{"formula": "tetragonal CdSnO2", "sg": "P4/nmm", "case": "on the lattice of ZnSnO2", "xc": "GGA-PBE", "mean density of states in a window of roughly ±0.2 eV centred on EF [states/eV per atom]": 0.185}
{"formula": "trigonal AuCuSnIn", "sg": "P3m1", "xc": "GGA-PBE", "remark": "doubtful: the k-mesh, or the interpolation on it, may be too coarse", "mean density of states in a window of roughly ±0.2 eV centred on EF [states/eV per atom]": 0.367, "mean Fermi speed [10⁵ m/s]": 10.15}
{"formula": "Ni4MgGe", "sg": "P-6m2", "case": "at 10 GPa", "xc": "PW91", "mean density of states in a window of roughly ±0.2 eV centred on EF [states/eV per atom]": 0.590}
{"formula": "monoclinic NiCoSi2", "sg": "P21", "xc": "GGA-PBE", "mean density of states in a window of roughly ±0.2 eV centred on EF [states/eV per atom]": 0.418}
{"formula": "hexagonal Hf3Bi2S3", "sg": "P-62m", "xc": "DFT-LDA", "mean density of states in a window of roughly ±0.2 eV centred on EF [states/eV per atom]": 0.261}
{"formula": "monoclinic PtNiCu2", "sg": "C2/m", "xc": "WC", "mean density of states in a window of roughly ±0.2 eV centred on EF [states/eV per atom]": 0.609, "mean Fermi speed [10⁵ m/s]": 4.582}
{"formula": "cubic titanium (Ti)", "sg": "Im-3m", "xc": "GGA-PBEsol", "mean density of states in a window of roughly ±0.2 eV centred on EF [states/eV per atom]": 2.157, "mean Fermi speed [10⁵ m/s]": 3.112}
{"formula": "orthorhombic GaAlNP", "sg": "Pmm2", "xc": "GGA-PBE", "remark": "doubtful", "mean density of states in a window of roughly ±0.2 eV centred on EF [states/eV per atom]": 0.038}
{"formula": "PbSn", "sg": "Pm-3m", "xc": "WC", "mean density of states in a window of roughly ±0.2 eV centred on EF [states/eV per atom]": 0.597}
{"formula": "LuPtBi", "sg": "F-43m", "case": "on the lattice of LaPtBi", "xc": "GGA-PBE", "mean density of states in a window of roughly ±0.2 eV centred on EF [states/eV per atom]": 0.147}
{"formula": "monoclinic Co3Pd4Ni3", "sg": "Cm", "xc": "r²SCAN", "mean density of states in a window of roughly ±0.2 eV centred on EF [states/eV per atom]": 1.012, "DOS spin polarization near EF [%]": -73.00, "largest on-site spin moment [μB]": 2.174}
{"formula": "tetragonal CrOsHgZn", "sg": "P4mm", "case": "at 8 GPa", "xc": "GGA-PBE", "mean density of states in a window of roughly ±0.2 eV centred on EF [states/eV per atom]": 0.876, "mean Fermi speed [10⁵ m/s]": 2.704, "DOS spin polarization near EF [%]": 52.36, "largest on-site spin moment [μB]": 2.803}